4H-carborundum (#186), B<sub>C</sub> center, 4H polytype, charge 0, spin 1/2, on the quasi-cubic site of C, about C1 symmetry, nucleus: Si with 4 C at 1.88 to 1.90 Å, 4.77 Å from the atom with the most spin, mean of 2 alike; HSE06 (remark: rough, as it's sensitive to the k-mesh; the isotropic part lacks core polarization); ²⁹Si isotropic hyperfine coupling constant: 7.93 MHz; anisotropic part b of the silicon-29 hyperfine interaction (where A∥ = a + 2b): -3.41 MHz
diamond cubic Si (Fd-3m), interstitial C, charge +1, spin 1/2, about C2v symmetry, nucleus: Si with 4 Si at 2.29 to 2.36 Å, 3.39 Å from the atom with the most spin, mean of 2 alike; PBEsol on HSE06 geometries (remark: another electronic state than HSE06's; the isotropic part lacks core polarization); ²⁹Si isotropic hyperfine coupling constant: -22.6 MHz; anisotropic part b of the silicon-29 hyperfine interaction (where A∥ = a + 2b): -1.75 MHz
β-trisilicon tetranitride, Ge<sub>Si</sub> center, charge -1, spin 1/2, about Cs symmetry, nucleus: Si with 4 N at 1.73 to 1.74 Å, 4.51 Å from the atom with the most spin; HSE06 (remark: this charge is never the stable one; the isotropic part lacks core polarization); ²⁹Si isotropic hyperfine coupling constant: -19.1 MHz; anisotropic part b of the silicon-29 hyperfine interaction (where A∥ = a + 2b): -0.91 MHz
monoclinic hafnium(IV) oxide, Si<sub>Hf</sub> center, charge +1, spin 1/2, about C1 symmetry, nucleus: Si with 5 O at 1.71 to 1.88 Å, part of the defect, 2.76 Å from the atom with the most spin; r2SCAN on HSE06 geometries (remark: the isotropic part lacks core polarization); ²⁹Si isotropic hyperfine coupling constant: 16.7 MHz; anisotropic part b of the silicon-29 hyperfine interaction (where A∥ = a + 2b): -0.48 MHz
zinc-blende SiGe, F<sub>i</sub>–Vac<sub>Ge</sub> center, an ordered alloy, charge -1, spin 1, about Cs symmetry, nucleus: Si with 4 Ge at 2.39 to 2.40 Å, 2.39 Å from the atom with the most spin, mean of 2 alike; HSE06 (remark: the isotropic part lacks core polarization); ²⁹Si isotropic hyperfine coupling constant: -5.55 MHz; anisotropic part b of the silicon-29 hyperfine interaction (where A∥ = a + 2b): -1.52 MHz
quartz (silicon(IV) oxide) (#154), H<sub>i</sub>–P<sub>Si</sub> center, charge -1, spin 1/2, about C1 symmetry, nucleus: Si with 4 O at 1.59 to 1.63 Å, 2.96 Å from the atom with the most spin; HSE06 (remark: this charge is never the stable one; the isotropic part lacks core polarization); ²⁹Si isotropic hyperfine coupling constant: 6.29 MHz; anisotropic part b of the silicon-29 hyperfine interaction (where A∥ = a + 2b): -0.49 MHz
sinoite (disilicon dinitride oxide), Ti<sub>Si</sub> center, charge -2, spin 1, about C1 symmetry, nucleus: Si with 1 O at 1.64 Å and 3 N at 1.64 to 1.75 Å, 3.01 Å from the atom with the most spin; r2SCAN on HSE06 geometries (remark: this charge is never the stable one; the ground state is unsure; the isotropic part lacks core polarization); ²⁹Si isotropic hyperfine coupling constant: -16.2 MHz; anisotropic part b of the silicon-29 hyperfine interaction (where A∥ = a + 2b): -0.52 MHz